Calculated properties

With HSE06 hybrid DFT, we obtain for a complex of H in an interstitial position and substitutional Ca on the La site in rhombohedral perovskite LaAlO3 (charge-state-specific ground-state geometry) (remark: rough, as the host's stress is far from linear; not checked against measurements) a pressure coefficient of the transition level's height above the valence band (+1/0) of -5 meV/GPa and a pressure coefficient of the transition level's depth below the conduction band (+1/0) of -4 meV/GPa.
Calculations on a complex of substitutional F on the O site and substitutional Al on the Si site in alpha-quartz SiO2 (P3221) (charge-state-specific ground-state geometry) with HSE06 hybrid DFT (remark: the pair may not be bound; energies and stresses disagree on it; its two charges lie on unlike sites or axes; not checked against measurements) yield a pressure coefficient of the transition level's height above the valence band (0/-2) of 9 meV/GPa and a pressure coefficient of the transition level's depth below the conduction band (0/-2) of 96 meV/GPa.
With HSE06 hybrid DFT, we obtain for a complex of substitutional O on the F site and substitutional O on the F site in cubic CaF2 (charge-state-specific ground-state geometry) (remark: an unsure charge correction; not checked against measurements) a pressure coefficient of the transition level's height above the valence band (+2/+1) of -51 meV/GPa and a pressure coefficient of the transition level's depth below the conduction band (+2/+1) of 127 meV/GPa.